Calculated properties

PBE+D3(BJ) gives the (11-20) surface of GaAlNP (No. 160) (slab thickness = 5.3 Å) (remark: doubtful: it includes the strain energy of another functional's geometry) a surface energy γ of 1.1 J/m2.

r²SCAN predicts that an Al dopant on a Sn site (site 5 of 5) in SnGe (No. 44) (1-in-15 replacement) has an a-axis lattice constant of 4.285 Å, a unit cell dimension b of 4.319 Å, a c-axis length of 30.72 Å, an average distance from the dopant site to its 4 nearest neighbors of 2.511 Å and a per-atom volume change ΔV/V_0 of -1.425 %.

GGA-PBE gives an Ag dopant on a Si site (site 2 of 4) in silica (No. 5) (12.5% Ag substitution) a total magnetic moment per cell of 1 μB and a maximum local spin moment of 0.161 μB.

GGA-PBEsol predicts that the (11-20) surface of HfZrCN (No. 160) (slab thickness = 8.1 Å) has a workfunction of 3.2 eV.